PbCd2S2Se (P3m1) was studied in PBE, where its conduction-band effective mass equals 0.26 m0.
Within PBEsol+D3(BJ), orthorhombic ordered AlP0.25As0.75 (Amm2, no. 38) is found to have a conduction-band effective mass of 0.29 m0.